Computed values

optB88-vdW//r2SCAN+rVV10 run on bare Pt(111) slab, reaction MoO2Cl2 → MoO2Cl* + Cl* at a full inhibitor layer of trimethoxy(propyl)silane (bound by Si(nPr)(OMe)3 → SiC6H15O3* + ½ H2; 1.8 per nm²), simulation cell cross-section 1.67 nm² (remark: not checked against measurements; from a constrained structure, not a true saddle; the top may be a constrained point on the way into the layer) finished: TS energy relative to separated reactants = -0.42 eV, shift of the transition-state energy by the inhibitor, inhibited less uninhibited surface, each at its best site = 0.68 eV
rev-vdW-DF2//r2SCAN+rVV10 run on amorphous HfO2 with 6.7 OH per nm², reaction [C4H11O3P]* + Ru(tmm)(CO)3 → [C4H11O3P]Ru(tmm)(CO)2* + CO (Ru(tmm)(CO)3 = tricarbonyl(trimethylenemethane)ruthenium) at a full inhibitor layer of butylphosphonic acid (bound by BuPO3H2 + OH* → PC4H10O3* + H2O; 3.3 per nm²), 1.19 nm² cell (remark: not checked against measurements; one patch of a glass that a learned potential made) finished: TS energy relative to separated reactants = 1.86 eV, activation barrier from the adsorbed state = 2.39 eV, ΔE_rxn (separated reactants → adsorbed products) = 1.46 eV, reaction energy from the separated reactants to the separated products = 1.58 eV
RPBE//r2SCAN+rVV10 run on amorphous SiO2 surface bearing 1.4 free OH groups per square nanometer, etch step (*O)3Si(OH) + HF(g) + HF(g) → (*O)2SiF(OH) + *OH + HF(g) (HF breaking the Si-O back bond, with a second HF as the proton's relay), at the silicon atom originally bound to oxygen at 1.62, 1.63, 1.65 and 1.66 Å, with the 1.66 Å bond being cleaved, 1.45 nm² slab model (remark: r2SCAN+rVV10 missed its lab check on barriers; a higher saddle may lie on the way; one patch of a glass that a learned potential made; one site of one small amorphous model; the surface is metastable, as it has a lower form) finished: barrier height relative to the separated reactants = 0.25 eV, reverse barrier from the adsorbed products = 1.85 eV
rev-vdW-DF2//r2SCAN+rVV10 run on bare W(110) slab, reaction Hf(NEtMe)4 → C12H31HfN4* + H* (by C-H scission; Hf(NEtMe)4 = tetrakis(ethylmethylamido)hafnium) at a full inhibitor layer of bis(dimethylamino)dimethylsilane (bound by SiMe2(NMe2)2 → SiC4H12N* + C2H6N*; 1.3 per nm²), less one molecule per cell,, simulation cell cross-section 1.48 nm² (remark: not checked against measurements) finished: TS energy relative to separated reactants = -1.35 eV, activation barrier from the adsorbed state = 0.38 eV, shift of the transition-state energy by the inhibitor, inhibited less uninhibited surface, each at its best site = 1.47 eV, ΔE_rxn (separated reactants → adsorbed products) = -2.40 eV
r2SCAN+rVV10 run on bare Ru(0001) slab, reaction Hf(OtBu)4 → C16H35HfO4* + H* (by C-H scission; Hf(OtBu)4 = tetrakis(tert-butoxo)hafnium) at a full inhibitor layer of 3-hexyne (bound by hexyne → C6H9* + ½ H2; 3.2 per nm²), simulation cell cross-section 1.57 nm² (remark: not checked against measurements; an unconfirmed saddle; the inhibitors move aside, over an unknown barrier) finished: TS energy relative to separated reactants = 1.42 eV, activation barrier from the adsorbed state = 2.44 eV, shift of the transition-state energy by the inhibitor, inhibited less uninhibited surface, each at its best site = 3.74 eV
r2SCAN on r2SCAN+rVV10 geometries run on organosilicate glass (SiCOH) with CH3/Si = 1 (Si22C22O33H66 model), reaction Si-O + H2O → Si-OH + H-O of one molecule with one Si-O bond, single reaction site chosen for low ETS and low E_product, 1.65 Å bond, first shell of attacked Si: 3 O and 1 C, of leaving O: 2 Si, θ(Si–O–Si) = 128° (remark: barely checked against measurements; the glass is a bond-switching model; probably about 0.2 eV too low, to judge by coupled cluster on molecules) finished: saddle-point energy (isolated molecule + pristine glass taken as zero) = 1.17 eV, transition-state energy above the molecule's lowest state beside the bond = 1.45 eV
r2SCAN+rVV10 run on Cu2O(100) with a bridging OH density of 5.6 nm⁻², as a model of the native oxide on Cu, reaction O-H* + TiCl4 → O-TiCl3* + HCl, simulation cell cross-section 1.43 nm² (remark: this method missed its lab check on barriers) finished: TS energy relative to separated reactants = -0.75 eV
r2SCAN+rVV10 run on β-Si3N4(0001) with 6.0 OH/nm² and 6.0 NH/nm², reaction [C4H12NSi]* + Ru(tmm)(CO)3 → [C4H12NSi]Ru(tmm)(CO)2* + CO (Ru(tmm)(CO)3 = tricarbonyl(trimethylenemethane)ruthenium) at a full inhibitor layer of bis(dimethylamino)dimethylsilane (bound by SiMe2(NMe2)2 + H* → SiC4H12N* + C2H7N; 2.0 per nm²), simulation cell cross-section 1.50 nm² (remark: not checked against measurements; an unconfirmed saddle; the slab has a lower form) finished: TS energy relative to separated reactants = 1.52 eV, activation barrier from the adsorbed state = 1.90 eV
rev-vdW-DF2 on r2SCAN+rVV10 geometries run on a-Al2O3, reaction Al-O + H2O → Al-OH + H-O of one molecule with one Al-O bond, averaged over 3 representative bonds (remark: barely checked against measurements; a learned potential made the glass; probably about 0.2 eV too low, to judge by coupled cluster on molecules; the search is unsure in glasses with a metal; many such bonds gave no path; at some sites the attacked bond doesn't fully break; at some sites it includes a lasting rearrangement of the glass; at some sites a higher saddle may lie on the way) finished: saddle-point energy (isolated molecule + pristine glass taken as zero) = 2.26 eV
optB88-vdW//r2SCAN+rVV10 run on bare Cu(111) slab, reaction [C2H3O2]* + HfCp2Cl2 → Cl* + [C2H3O2]Hf(C5H5)2Cl* (HfCp2Cl2 = dichlorobis(cyclopentadienyl)hafnium) at a full inhibitor layer of acetic acid (bound by AcOH → C2H3O2* + ½ H2; 6.7 per nm²), less one molecule per cell,, simulation cell cross-section 1.48 nm² (remark: not checked against measurements) finished: TS energy relative to separated reactants = 0.40 eV, activation barrier from the adsorbed state = 1.18 eV, ΔE_rxn (separated reactants → adsorbed products) = -1.15 eV
optB88-vdW//r2SCAN+rVV10 run on amorphous Ta2O5 surface with an OH density of 4.7 nm⁻², reaction [C5H7O2]* + Ru(EtCp)2 → EtCp* + [C5H7O2]Ru(EtCp)* (Ru(EtCp)2 = bis(ethylcyclopentadienyl)ruthenium) at a full inhibitor layer of acetylacetone (enol) (bound by Hacac + OH* → C5H7O2* + H2O; 3.1 per nm²), less one molecule per cell,, simulation cell cross-section 1.27 nm² (remark: not checked against measurements; a lower path may exist; from a constrained structure, not a true saddle; one patch of a glass that a learned potential made; the constraint may raise the top; the slab has a lower form) finished: TS energy relative to separated reactants = 2.91 eV, activation barrier from the adsorbed state = 4.29 eV
r2SCAN on r2SCAN+rVV10 geometries run on hydrogenated amorphous silicon carbonitride (SiCN:H) with 39% H (modelled as Si36N22C28H54), reaction Si-N + H2 → Si-H + H-N of one molecule with one Si-N bond, at one 1.77 Å bond picked for a low product, with the attacked Si bonded to 1 H, 1 N and 2 C, and the leaving N to 1 H and 2 Si at angles of 114° and 121° to the bond (remark: barely checked against measurements; the glass is a bond-switching model; probably about 0.2 eV too low, to judge by coupled cluster on molecules) finished: saddle-point energy (isolated molecule + pristine glass taken as zero) = 2.25 eV, transition-state energy above the molecule's lowest state beside the bond = 2.26 eV
rev-vdW-DF2//r2SCAN+rVV10 run on bare TiN(100) slab, reaction [C5H7O2]* + Ru(EtCp)(dmpd) → dmpd* + [C5H7O2]Ru(EtCp)* (Ru(EtCp)(dmpd) = (2,4-dimethylpentadienyl)(ethylcyclopentadienyl)ruthenium) at a full inhibitor layer of acetylacetone (enol) (bound by Hacac → C5H7O2* + ½ H2; 3.4 per nm²), simulation cell cross-section 1.78 nm² (remark: not checked against measurements; from a constrained structure, not a true saddle) finished: TS energy relative to separated reactants = 6.26 eV
r2SCAN+rVV10 run on Si(111), with one H on each top Si atom, etch step (*Si)GeCl3 + Cl(g) → *Si• + GeCl4(g) (Cl• breaking the last Ge-Si back bond, from the Ge side), 1.15 nm² cell (remark: this method missed its lab check on barriers; semilocal DFT tends to lower or remove radicals' barriers; the saddle covers only a later part of the step; without the halogen atom's spin-orbit coupling) finished: TS energy relative to separated reactants = -0.67 eV
r2SCAN+rVV10 run on bare Mo(110), reaction MoO2Cl2 → MoOCl2* + O* at a full inhibitor layer of 1-hexyne (bound by BuCCH → C6H9* + ½ H2; 5.9 per nm²), 1.54 nm² cell (remark: not checked against measurements; from a constrained structure, not a true saddle; the inhibitors move aside, over an unknown barrier; the top may be a constrained point on the way into the layer) finished: TS energy relative to separated reactants = 1.95 eV, shift of the transition-state energy by the inhibitor, inhibited less uninhibited surface, each at its best site = 7.11 eV
PBE0-D3(BJ) on r2SCAN+rVV10 geometries run on amorphous organosilicate dielectric (SiCOH) averaging 0.33 methyl groups per silicon atom (simulated as Si30C10O55H30), reaction Si-O + H2O → Si-OH + H-O of one molecule with one Si-O bond, minimum from a search over such bonds (remark: barely checked against measurements; the glass is a bond-switching model; probably about 0.2 eV too low, to judge by coupled cluster on molecules) finished: saddle-point energy (isolated molecule + pristine glass taken as zero) = 0.59 eV
r2SCAN+rVV10 run on amorphous TiO2 surface with an OH density of 4.1 nm⁻², reaction O-H* + Ru(EtCp)2 → O-Ru(EtCp)* + EtCpH (Ru(EtCp)2 = bis(ethylcyclopentadienyl)ruthenium) at a full inhibitor layer of pyridine (bound by pyridine + H* → C5H6N*; 1.4 per nm²), less one molecule per cell,, simulation cell cross-section 1.46 nm² (remark: not checked against measurements; one patch of a glass that a learned potential made) finished: TS energy relative to separated reactants = 0.84 eV, activation barrier from the adsorbed state = 1.84 eV, shift of the transition-state energy by the inhibitor, inhibited less uninhibited surface, each at its best site = 0.44 eV, ΔE_rxn (separated reactants → adsorbed products) = 0.14 eV, reaction energy from the separated reactants to the separated products = 1.11 eV
PBE0-D3(BJ) on r2SCAN+rVV10 geometries run on a-Hf2Si2O5N2, reaction Si-O + HF → Si-F + H-O of one molecule with one Si-O bond, at one 1.64 Å bond picked for a low transition state and for a low product, with the attacked Si bonded to 3 O and 1 N, and the leaving O to 1 Si and 2 Hf at angles of 90° and 138° to the bond (remark: barely checked against measurements; a learned potential made the glass; other bonds change too; probably about 0.2 eV too low, to judge by coupled cluster on molecules; the search is unsure in glasses with a metal; the attacked bond doesn't fully break) finished: saddle-point energy (isolated molecule + pristine glass taken as zero) = -0.31 eV, transition-state energy above the molecule's lowest state beside the bond = 0.17 eV
rev-vdW-DF2 on r2SCAN+rVV10 geometries run on a-GeO2, reaction Ge-O + HF → Ge-F + H-O of one molecule with one Ge-O bond, site selected for a low-lying product state, Ge–O distance 1.77 Å, first shell of 4 O for the attacked Ge and 2 Ge for the leaving O, Ge–O–Ge = 114° (remark: barely checked against measurements; a learned potential made the glass; probably about 0.2 eV too low, to judge by coupled cluster on molecules) finished: saddle-point energy (isolated molecule + pristine glass taken as zero) = 0.18 eV, transition-state energy above the molecule's lowest state beside the bond = 0.51 eV